First-principles data

crystal; case; functional; remark; monolayer thickness (from the uncoated surface's top atom to the molecules', not counting H) [Å]
pristine AlN(10-10); ordered monolayer of the thiol C12H10S (R-SH → RS* + H*, R = biphenyl-4-yl, H* on a surface anion), 3.24 molecules per square nanometre, with 1 in the computational cell; rev-vdW-DF2; this kind of calculation missed its lab check; 7.9